rev-vdW-DF2 gives a 3R-like MoSi2N4 homobilayer with the stacking sequence AbBcBbA BcCaCcB (at +4% biaxial strain, sites lettered from the bottom, anions in capitals) (remark: not checked against measurements) an interlayer spacing between the facing atomic planes of 2.969 Å, an electrostatic potential step (vacuum above minus below) of 211.5 mV, an interlayer shear mode of rigid layers of 20.2 cm-1, an interlayer breathing mode of rigid layers of 33.1 cm-1 and a mean electrostatic potential at the upper layer's atoms minus the lower's of 207.3 mV.

r2SCAN+rVV10 gives a bilayer of H-WSeTe (Se-W-Te from the bottom) on H-WSeTe (Te-W-Se from the bottom) in AbA BcB stacking (sites lettered from the bottom, anions in capitals) (remark: not checked against measurements) an interlayer spacing between the facing atomic planes of 3.197 Å, an electrostatic potential step (vacuum above minus below) of -64.9 mV, an interlayer shear mode of rigid layers of 13.8 cm-1, an interlayer breathing mode of rigid layers of 23.9 cm-1, a splitting of the top two valence bands at K of 69 meV and a mean electrostatic potential at the upper layer's atoms minus the lower's of -64.1 mV.

r2SCAN+rVV10 gives bilayer PbCl2 in the CdI2 structure, parallel, AbC AbC stacked (sites lettered from the bottom, anions in capitals) an interlayer spacing between the facing atomic planes of 2.747 Å, an interlayer shear mode of rigid layers of 15.8 cm-1 and an interlayer breathing mode of rigid layers of 24.8 cm-1.

r2SCAN+rVV10 predicts that parallel-stacked bilayer CdBr2 in the AbC BcA configuration (sites lettered from the bottom, anions in capitals) has an interlayer spacing between the facing atomic planes of 3.192 Å, an interlayer shear mode of rigid layers of 13.1 cm-1 and an interlayer breathing mode of rigid layers of 26.3 cm-1.

DFT (LDA) gives a bilayer of GaSe-type GaInSe2 (Se-Ga-In-Se from the bottom) on ZrSe2 in AbC AccA stacking (sites lettered from the bottom, anions in capitals, strained to a common lattice) (remark: not checked against measurements) an interlayer spacing between the facing atomic planes of 2.945 Å, an electrostatic potential step (vacuum above minus below) of -191.2 mV, an interlayer shear mode of rigid layers of 15.6 cm-1 and an interlayer breathing mode of rigid layers of 31.3 cm-1.

optB86b-vdW predicts that a bilayer of HfSSe (Se-Hf-S from the bottom) on HfSSe (S-Hf-Se from the bottom) in AbC AbC stacking (sites lettered from the bottom, anions in capitals) (remark: not checked against measurements; sensitive to the choice of valence shells) has an interlayer spacing between the facing atomic planes of 3.029 Å.

optB86b-vdW gives a bilayer of PtSSe (Se-Pt-S from the bottom) on PtSe2 in AbC AbC stacking (sites lettered from the bottom, anions in capitals, strained to a common lattice) (remark: not checked against measurements; sensitive to the choice of valence shells) an interlayer spacing between the facing atomic planes of 2.701 Å.

DFT (LDA) gives an antiparallel bilayer of Bi2Te3 in AbCaB CbAcB stacking (sites lettered from the bottom, anions in capitals) (remark: not checked against measurements) an interlayer spacing between the facing atomic planes of 2.727 Å, an electrostatic potential step (vacuum above minus below) of 70.5 mV, an interlayer shear mode of rigid layers of 13.4 cm-1, an interlayer breathing mode of rigid layers of 22.0 cm-1 and a mean electrostatic potential at the upper layer's atoms minus the lower's of 65.8 mV.

optB86b-vdW predicts that a bilayer of GaSe-type GaInS2 (S-Ga-In-S from the bottom) on GaSe-type GaInS2 (S-In-Ga-S from the bottom) in AbbA BccB stacking (sites lettered from the bottom, anions in capitals) (remark: not checked against measurements) has an interlayer spacing between the facing atomic planes of 3.050 Å, an electrostatic potential step (vacuum above minus below) of -6.4 mV, an interlayer shear mode of rigid layers of 16.2 cm-1, an interlayer breathing mode of rigid layers of 28.3 cm-1 and a mean electrostatic potential at the upper layer's atoms minus the lower's of -6.3 mV.